Simulation summary

Ho3Cu3Bi4 intermetallic (I-43d) was studied in PBE, where its V/N equals 24 Å³/atom.